DFT results

* K2Sc2Sb2S in I4/mmm: r²SCAN+rVV10 absorptance averaged over the solar spectrum in the opaque limit 67 %, visible light transmittance of a 10 nm film 43 %, spectral width of the indefinite-permittivity range 0.00 eV, ⟨ε2^inter⟩ (800–2500 nm) 4.3
* BaPd in Pnma: r2SCAN absorptance averaged over the solar spectrum in the opaque limit 52 %, visible light transmittance of a 10 nm film 37 %, spectral width of the indefinite-permittivity range 0.00 eV, ⟨ε2^inter⟩ (800–2500 nm) 27